According to PBE, zinc-blende InP (space group F-43m, #216) (biaxial ε∥ = +2%, (001) plane) has a lowest zone-center optical phonon frequency (negative if imaginary) of 275.2 cm-1.

According to PBEsol, Ru7Rh2Pt5 (space group P3m1, #156) (ε_biax = +2.4% in the (10-10) plane, all other strains zero) has a mean distance to the closest neighbouring atom of 2.652 Å, a minimum first-shell distance around Pt of 2.730 Å and a maximum first-shell bond length around platinum of 2.951 Å.

At the PET-OMat-S (machine-learned potential) level, jacutingaite-type Pd2HgSe3 shows a bulk modulus B of 44 GPa.

According to PBE0, Cs2CuAlCl6 (space group P-3m1, #164) has a theoretical minimum direct band gap of 4.874 eV.

At the HSE06@PBE level, BaSeO4 (space group F-43m, #216) shows a theoretical band gap Eg of 5.30 eV.

According to MACE-MPA-0 (machine-learned potential), Mn2CuAgIn8 (space group P422, #89) (remark: without LO-TO splitting) has a maximum zone-center phonon frequency (no LO-TO splitting) of 180 cm-1.

According to PET-OMat-S (machine-learned potential), FeCo2NiB2 (space group Fmm2) (-2% biaxial strain in the (100) plane) has a strain-induced change in total energy of 8.940 meV/atom and an avg. in-plane stress (+ = tension) of -8.291 GPa.

According to PET-MAD-S 1.6 (machine-learned potential), Sn3PbSi (space group R3m, #160) (remark: without LO-TO splitting) has a maximum zone-center phonon frequency (no LO-TO splitting) of 314 cm-1.

At the AM05 level, CaPbC2O6 (space group R-3, #148) shows an electron effective mass of 1.20 m₀.

According to LDA, NaBeAs (space group P63/mmc) has a theoretical band gap Eg of 1.22 eV.

At the PBEsol level, CuPt-ordered InGaSb2 (space group R3m) shows a volume of 31.6 Å³ per atom.

According to PW91, B2NSb (space group R3m, #160) has a volume of 12.5 Å³ per atom.

According to PBEsol, BaEuHf2O6 (space group P4/mmm, #123) has a heat of formation of -3.44 eV/atom.

At the PBEsol level, Pb2Sn4Se3Te3 (space group P2/m, #10) (ε_biax = -3.6% in the (001) plane, all other strains zero) shows a mean distance to the closest neighbouring atom of 2.962 Å, a minimum first-shell distance around Te of 3.017 Å and a maximum first-shell bond length around tellurium of 3.117 Å.

According to PBEsol, a two-dimensional (2D) nanosheet of ordered In0.5Ga0.5Se (using the InGaS2 cell parameters) (remark: doubtful) has an IP of 5.29 eV.

According to r²SCAN, PtNiAl3 (space group P3m1, #156) has a volume of 14.8 Å³ per atom.

At the r²SCAN level, InSbSe3 (space group R3m, #160) (pressure: 8 GPa) shows a density of states within about 0.2 eV of the Fermi energy of 0.338 states/eV per atom.

At the EAM (force field) level, PtCu6 (space group R-3m) (-3% biaxial strain in the (0001) plane, other dimensions held) shows a strain-induced change in total energy of 24.99 meV/atom and an avg. in-plane stress (+ = tension) of -12.09 GPa.

According to MACE-MPA-0 (machine-learned potential), SrMn2O4 (space group C2/c, #15) has a bulk modulus B of 84 GPa.

At the SevenNet-0 (machine-learned potential) level, HfRuMoN3 (space group I4mm, #107) (remark: doubtful: it relaxed to a cell whose proportions differ from the given one's by over 8%) shows a volume of 11.1 Å³ per atom.

According to PBE+D4, Cd6S3Se2Te (space group Cm, #8) (-0.5% [001] uniaxial strain) has a theoretical minimum direct band gap of 0.529 eV.

According to PBEsol, NbO2 (space group I41/a) has a volume of 11.5 Å³ per atom.

According to PET-OMAD-S (machine-learned potential), LuTaO4 (space group I41/amd, #141) has a lowest zone-center optical phonon frequency (negative if imaginary) of -64.58 cm-1.

At the PBE level, CuInTe2 (space group P3m1, #156) (remark: doubtful) shows a G_Hill of 17.14 GPa, a VRH-averaged elastic modulus E of 45.11 GPa, a c11 of 67.36 GPa, a c12 of 32.00 GPa, a c13 of 21.52 GPa and a c33 of 83.15 GPa. Experiment gives CuInTe2 (chalcopyrite, I-42d) a Young's modulus of 64 GPa (ultrasound).